With r²SCAN, we obtain for a substitutional H impurity at the O site (H(O)) (3-fold site) in orthorhombic InGaZnO₄ (Cmcm) (12.5% H) a lattice parameter a of 5.818 Å, a unit-cell edge length b of 9.185 Å, a c of 6.423 Å, a doped-site bond distance d_avg, averaged over the 3 nearest neighbours of 2.074 Å and a volumetric strain based on volume per atom of 2.933 %.
With PBEsol, we obtain for Mg substituting for Cr (12-fold site) in Cr (Pm-3n) (6.25% Mg) a DOS near E_F (about ±0.4 eV) of 0.966 states/eV per atom.
Calculations on a neutral Fe vacancy (site 1 of 6) in Fe14CoGe (Cmmm) (32-atom cell) with PBEsol+DMFT yield a largest long-lived d-shell local moment in the paramagnetic state of 1.918 μ_B and a highest instantaneous on-site magnetic moment of the d electrons of 2.399 μ_B.
Calculations on the (10-10) surface of Y3AuAl3Si2 (P-62m) (17.9 Å film) with PBEsol yield a DOS near E_F (about ±0.2 eV) of 0.435 states/eV per atom.
With PBEsol, we obtain for Ca substituting for Sr in SrPd2InSi (P4/nmm) (12.5% Ca) a DOS near E_F (about ±0.4 eV) of 0.514 states/eV per atom.
Calculations on monoclinic Ba₃Ga₄Si₂ (C2/m) with r²SCAN yield a lattice parameter a of 12.69 Å, a unit-cell edge length b of 4.307 Å and a c of 9.044 Å.
With PBEsol, we obtain for the (100) orthorhombic IrPdGe₂ surface (Pmn2₁) (7.3 Å film) a vacuum work function of 4.72 eV.
With r²SCAN, we obtain for a neutral Ga-on-C antisite (Ga(C)) in hexagonal Hf₃GaC₂ (P6₃/mmc) (36-atom cell) an average nearest-neighbor outward relaxation at the defect site of 0.208 Å and a maximum change in position of a host atom of 0.283 Å.
With optB88-vdW, we obtain for a neutral vacant As site (Va(As)) in trigonal K₃BiAs₆Se₁₂ (P3̄) (44-atom cell) a total magnetic moment per cell of 1.001 μ_B and a maximum spin magnetic moment on a single atom of 0.228 μ_B.
Calculations on monoclinic InGa₃Te₂S₂ (Pm) with r²SCAN (remark: doubtful: it includes the strain energy of another functional's geometry) yield a formation energy from the elements of -0.48 eV atom⁻¹.
With HISS, we obtain for monoclinic Ca₄AlGa₃As₄O₄ (Cm) (remark: doubtful: it includes the strain energy of another functional's geometry) a mixing energy relative to CaAlAsO and CaGaAsO in the P63mc structure of 0.827 meV per atom.
Calculations on monoclinic CdGa₂SnO₆ (C2/c) with PBEsol yield a theoretical band gap E_g of 1.56 eV.
Calculations on orthorhombic Ta₂WMn (Pmma) with PBEsol yield a compression modulus of 257 GPa.
With LDA, we obtain for a slab model of the (100) surface of BaRhPdSb₂ (about 9 Å thick (on the ordered crystal's own axes), with Co for the outermost Rh) a DOS near E_F (about ±0.2 eV) of 0.787 states/eV per atom, a spin polarization around the Fermi energy of -13.49 % and a maximum spin magnetic moment on a single atom of 0.550 μ_B.
With PET-OMat-S (machine-learned potential), we obtain for Sr2Pd3ZnAl2Ga2 (I212121) a transverse elastic wave velocity in the polycrystal of 1.663 km/s and a θ_D from elastic constants of 204.1 K.
Calculations on a substitutional Cd impurity at the Zn site (Cd(Zn)) (site 1 of 3) in monoclinic Hg₂Zn₃Se₅ (Cm) (1 in 9) with r²SCAN+rVV10 yield a substitutional energy of 0.13 eV.
Calculations on monoclinic Hf₄Zr₈Nb₄CN₁₅ (Cm) with r²SCAN+D3(BJ)-ATM yield a DOS near E_F (about ±0.4 eV) of 0.352 states/eV per atom.
Calculations on LaY3Lu2N6 (C2) with PBEsol yield a maximum zone-centre vibrational frequency of the computational cell of 559.6 cm⁻¹.
Calculations on a neutral In-on-Sc antisite (In(Sc)) (site 2 of 2) in monoclinic Sc₂In₃GaN₆ (Pm) (24-atom cell) with r²SCAN yield an average nearest-neighbor outward relaxation at the defect site of 0.034 Å and a maximum change in position of a host atom of 0.053 Å.
With WC, we obtain for a neutral N interstitial in TaFe4In (F-43m) (24-atom cell, from the pure elements) (remark: doubtful: it includes the strain energy of another functional's geometry) an E_f of 0.16 eV.
Calculations on monoclinic ZrCuAl₂ (C2/m) with BEEF-vdW yield a DOS near E_F (about ±0.4 eV) of 0.331 states/eV per atom.
Calculations on tetragonal Co₄Ni (I4/m) with MS-PBEl yield a DOS near E_F (about ±0.4 eV) of 0.871 states/eV per atom, a spin polarization around the Fermi energy of -67.19 % and a maximum spin magnetic moment on a single atom of 1.840 μ_B.
With SevenNet-0 (machine-learned potential), we obtain for trigonal SrPtPdO₆ (P312) a formation energy from the elements of -1.03 eV atom⁻¹.
With r²SCAN, we obtain for a neutral Sn-on-Ni antisite (Sn(Ni)) in rhombohedral Ni₃InSnSe₂ (R3̄m) (28-atom cell) a maximum change in position of a host atom of 0.327 Å.
With HSE06, we obtain for a substitutional Ta impurity at the Nb site (Ta(Nb)) (3-fold site) in rhombohedral LiBa₅Nb₄O₁₅ (R3̄m) (1 in 4) (remark: doubtful: it includes the strain energy of another functional's geometry) a substitutional energy of -0.57 eV.
With LDA, we obtain for a substitutional Sn impurity at the Mg site (Sn(Mg)) (13-fold site) in hexagonal Mg₂Ga (P6̄2m) (1 in 18) (remark: doubtful: it includes the strain energy of another functional's geometry) a substitutional energy of 0.42 eV.
With BEEF-vdW, we obtain for the (112̄0) trigonal RuNi₃Cu₂ surface (P3m1) (7.6 Å film) (remark: doubtful: it includes the strain energy of another functional's geometry) a surface energy per unit area of 2.03 J/m2.
Calculations on a 2D form of monoclinic Hf₂NbTe₆ (C2/m) (1 layer) with HISS yield a DOS near E_F (about ±0.2 eV) of 0.354 states/eV per atom.
With HSE06+D3, we obtain for a sheet of ScSeCl (Pmmn) (1 layer) an ionization energy of 6.60 eV.
With PBEsol, we obtain for the (010) monoclinic Co₂Hf₃Ge₄ surface (C2/m) (6.0 Å film) a net magnetic moment μ of 0.14 μB/atom.
Calculations on the (010) monoclinic SrCuMnSe₃ surface (P2₁/m) (3.9 Å film) with r²SCAN yield an electron affinity (EA) of 5.00 eV.
With HSE06, we obtain for tetragonal Zn₂SnGeP₄ (I4̄) a formation energy from the elements of -0.26 eV atom⁻¹.